- Ni3Pt5Si4 (nickel platinum silicide) (C2): LAK (remark: doubtful: it includes the strain energy of another functional's geometry) total energy minus that of the I-42m configuration in which 75% of pairs are unlike 33.02 meV per atom
- AuFeIBr3 (P1): HSE06+D3 mean atomic volume 35.6 Å^3/atom
- Cu8In2Sb (C2/m): SG4 (remark: doubtful: it includes the strain energy of another functional's geometry) formation enthalpy 0.08 eV per atom
- HfZr2Pd4As4 (hafnium zirconium palladium arsenide) (Pm), +0.75% [001] uniaxial strain: r²SCAN lattice parameter along the a axis 6.619 angstrom, unit cell dimension b 3.902 angstrom, unit-cell edge length c 7.750 angstrom, ρ 9.011 g/cm^3, mean distance to the closest neighbouring atom 2.571 angstrom, shortest Hf–neighbor distance in the first coordination shell 2.747 angstrom